Computed values

formula  space group  case  method  result
Tl2OsCl3Br3  Fmm2  +3.6% biaxial strain in the (001) plane, other dimensions held  DFT (PBEsol)  mean nearest-neighbour (NN) spacing 2.626 angstrom; d_min(Os–first shell) 2.315 angstrom; longest Os–X distance (X = first-shell neighbor) 2.476 angstrom
Al2PCl  R-3m, rhombohedral  on the lattice of In2PCl  DFT (PBE)  mean nearest-neighbour (NN) spacing 2.836 angstrom; mean bond length between the Al site and its 3 nearest neighbours 2.691 angstrom
SnO  -  2D sheet, +3% biaxial strain in its plane  DFT (PBE)  mean nearest-neighbour (NN) spacing 2.287 angstrom; separation of the outermost nuclei along the surface normal 2.281 angstrom; d_min(O–first shell) 2.287 angstrom; longest O–X distance (X = first-shell neighbor) 2.287 angstrom
Pb3ZrTi2O9  Pm  +1.6% biaxial strain in the (010) plane, other dimensions held  DFT (PBE)  mean nearest-neighbour (NN) spacing 2.024 angstrom; d_min(O–first shell) 1.733 angstrom; longest O–X distance (X = first-shell neighbor) 2.156 angstrom
ordered InSe0.5S0.5  -  2D sheet  DFT (PBE)  mean nearest-neighbour (NN) spacing 2.611 angstrom; separation of the outermost nuclei along the surface normal 5.274 angstrom; unit-cell parameter a 3.988 angstrom; mean bond length between the In site and its 4 nearest neighbours 2.663 angstrom
NbTaAl2Se8  C2/m, monoclinic  on the lattice of V2TaNbSe8  DFT-LDA  mean nearest-neighbour (NN) spacing 2.460 angstrom; mean bond length between the Al site and its 6 nearest neighbours 2.459 angstrom
c-BAs  -  +1.12% shear strain between [110] and [001]  DFT (PBEsol)  mean nearest-neighbour (NN) spacing 2.062 angstrom; d_min(B–first shell) 2.062 angstrom; longest B–X distance (X = first-shell neighbor) 2.076 angstrom
PtAsF  -  2D sheet, +0.75% uniaxial strain in its plane, at right angles to a shortest lattice vector  DFT (PBEsol)  mean nearest-neighbour (NN) spacing 2.333 angstrom; separation of the outermost nuclei along the surface normal 2.543 angstrom; d_min(Pt–first shell) 2.304 angstrom; longest Pt–X distance (X = first-shell neighbor) 2.394 angstrom; in-plane strain perpendicular to the loading direction -0.301 %